Simulation summary

According to r2SCAN, V_O–H complex with a single H in a-InGaZnO4 (quenched at 270 K/ps) (Ga–H–In bridge in charge state 0, Ga–H 1.79 Å, H–In 1.97 Å, min. H···O separation 2.45 Å) (remark: a learned potential made the glass) has a H Bader charge of -0.49 e.
According to r²SCAN+rVV10, the band of the skeletal bend at B bonded to two F and Ru (the higher in wavenumber of 2 such; one mode per cell) at the reacting site before the step F* + BF2* → BF3 (earlier: BF3 dissociates at its bond to F) on bare Ru(0001) (1.0 nm² cell) (remark: not checked against measurements) has a surface-normal component of the infrared intensity per cell of 12 km/mol.
According to scalar-relativistic CCSD(T), a neutral Mg atom interacting with a neutral Co atom in vacuum (lowest state found, referenced to the free atoms) (remark: not checked against measurements) has a pair potential V(r) at r = 0.15 Å of 10957.1 eV, a pair potential V(r) at r = 0.2 Å of 6249.2 eV, a pair potential V(r) at r = 0.25 Å of 3967.5 eV, a pair potential V(r) at r = 0.3 Å of 2644.6 eV, a pair potential V(r) at r = 0.35 Å of 1776.2 eV and a pair potential V(r) at r = 0.4 Å of 1228.4 eV.
According to RPBE-D3//r²SCAN+rVV10, atomic H adsorbed on β-Si3N4(0001) with 6.0 OH and 6.0 NH per nm² (coverage 0.67 per nm²) (remark: not checked against measurements; the surface is metastable, as it has a lower form) has an adsorption energy E_ads (negative = exothermic) of -0.08 eV and an adsorption energy using one-half the total energy of free H2 as the zero of 2.21 eV.
According to r2SCAN, an O atom (bonded to 1 In, 1 Ga and 1 Zn; 2.94 Å from the defect) at interstitial H (charge -1; as a hydroxyl; nearest metals Ga at 2.5 Å, Zn at 2.8 Å, In at 2.9 Å, Ga at 3.0 Å and Zn at 3.3 Å) in amorphous In-Ga-Zn oxide (In:Ga:Zn = 1:1:2) (remark: such values missed their lab check; a learned potential made the glass; metals trap two of the electrons, and in HSE06 such forms are almost never as stable as charge +1; includes a lasting rearrangement of the glass) has a ¹⁷O quadrupolar coupling constant C_Q of 5.47 MHz and an EFG tensor asymmetry of 0.45.
At the r²SCAN+rVV10 level, the reaction [CH3O]* + Ru(tmm)(CO)3 → [CH3O]Ru(tmm)(CO)2* + CO (Ru(tmm)(CO)3 = tricarbonyl(trimethylenemethane)ruthenium) at a full inhibitor layer of trimethoxy(propyl)silane (bound by Si(nPr)(OMe)3 → SiC5H13O2* + CH3O*; 1.7 per nm²) on pristine TiN(100) (1.78 nm² of surface per supercell) (remark: not checked against measurements; the separated products may be too high) shows an energy of the separated products relative to the separated reactants of 1.10 eV.
According to r2SCAN, a C_Al-Ca_Al pair in alpha-aluminum oxide (charge 0, C1 symmetry, local vibrational mode: the 3rd highest of 3, mostly of atoms other than the defect's C) (remark: its lab check passed, but had no case like this) has a harm. freq. of 1074 cm^-1 and a harmonic wavenumber ν̃ with the defect's carbon-12 atom replaced by carbon-13 of 1071 cm^-1.
At the LAK on r²SCAN geometries level, an O atom (bonded to 4 In at 2.12 to 2.37 Å) in amorphous InGaZnO_x (In/Ga/Zn molar ratio 4/2/3) (defect-free, melt-quenched sample 1) (remark: such values missed their lab check; a learned potential made the glass) shows a ¹⁷O quadrupolar coupling constant C_Q of -1.77 MHz.
At the r²SCAN+rVV10 level, the reaction O-H* + Ru(dmpd)2 → O-Ru(dmpd)* + Hdmpd (Ru(dmpd)2 = bis(2,4-dimethylpentadienyl)ruthenium) at a full inhibitor layer of bis(dimethylamino)dimethylsilane (bound by SiMe2(NMe2)2 + H* → SiC4H12N* + C2H7N; 2.1 per nm²) on a-SiO2 with a surface OH coverage of 4.1 per nm² (1.45 nm² of surface per supercell) (remark: not checked against measurements; one patch of a glass that a learned potential made; the separated products may be too high; the slab has a lower form) shows an energy of the separated products relative to the separated reactants of 1.63 eV.
According to HISS + transition-state theory with r²SCAN prefactors, vacant O site in amorphous In–Ga–Zn oxide (In:Ga:Zn = 1:3:6) (154-atom model no. 3) (remark: a learned potential made the glass; not checked against measurements; the highest saddle's energy is only estimated) has a log D (base 10, D in cm²/s) at 100 °C with EF pinned at the CBM and trapping in the 0 charge state of -31.4, a log D (base 10, D in cm²/s) at 200 °C with EF pinned at the CBM and trapping in the 0 charge state of -24.8, a log D (base 10, D in cm²/s) at 300 °C with EF pinned at the CBM and trapping in the 0 charge state of -20.5 and a log D (base 10, D in cm²/s) at 400 °C with EF pinned at the CBM and trapping in the 0 charge state of -17.4.
According to r²SCAN+rVV10, a C atom (in C2H5; bonded to 3 H and C, and to W of the surface; one of 2 alike) of reacted AlEt3 (split into C2H5Al (on W) and 2 × C2H5 (on W)) on clean W(110) (coverage 0.88 × 10¹⁴ cm⁻²) (remark: other products may be lower) has a smallest bonded C–H distance of 1.09 Å, a longest C–H bond length of 1.15 Å, a bond distance R(C–C) of 1.52 Å, a carbon–tungsten bond distance to the surface of 2.54 Å and a height relative to the topmost heavy atom of the surface before adsorption of 2.6 Å.
According to r²SCAN (VASP), Si-site S substitution at the I3 (T2) fault lying in the (0001) plane of Si (silicon) (space group P63/mmc) (charge state 0) has a relaxation volume Ω_rel in the bulk-like region distant from the fault of 0.2 Å^3.
At the ωB97M-V/SMD//B3LYP-D4 level, the cleavage of the Si–F bond in Si(SiH3)3–F (a cluster model of halogen-etched silicon) by NH3 in aqueous solution (1 M etchant, 3 more waters treated explicitly, associative channel) (remark: this method missed its lab check) shows a Gibbs free energy of the reactant complex relative to the separated reactants at 25 °C of 24.5 kJ mol⁻¹, a ΔG of TS1 for Si-N bond formation at 25 °C with respect to the separate reactants of 45.5 kJ mol⁻¹, a ΔG(INT) vs. separated reactants (adduct, 25 °C) of 24.0 kJ mol⁻¹, a Gibbs free energy of TS2 (Si–F bond cleavage) relative to the separated reactants at 25 °C of 76.2 kJ mol⁻¹ and a ΔG of the product complex vs. separated reactants (25 °C) of 59.4 kJ mol⁻¹.
At the LDA on r²SCAN+rVV10 geometries level, a free-standing (110) film of 6 cation layers cut from tetragonal (P42/nmc) HfO2 (indexed on a 3.6 × 3.6 × 5.2 Å cell, with 2 H2O taken up on each face per 26 Å² cell) (remark: the same calculation in r2SCAN+rVV10 missed its lab check; it may have no barrier to the lower form; the bare film was held to its symmetry; only metastable) shows an energy of adsorption on the initially bare film, per H2O (negative when energetically favoured) of -2.378 eV.
At the r²SCAN-D4//ωB97X-D3(BJ) level, the gas-phase abstraction pathway from MoO2I2 + CH3 to MoO2I + CH3I (remark: the same calculation in ωB97M-V missed its lab check on activation energies; the saddle lies below the separated products; part of the path wasn't followed, so the barrier may be higher) shows a transition-state enthalpy at 298 K (relative to the separated reactants, doublet path) of 11.1 kJ/mol.
According to B2GP-PLYP-D3(BJ)//ωB97X-D3(BJ), the DEA reaction of an isolated Co(O2CH) molecule yielding Co⁻ and neutral O2CH (remark: not checked against measurements; spin-contaminated; an electronic state is unsure) has a thermochemical threshold at 0 K of 2.66 eV.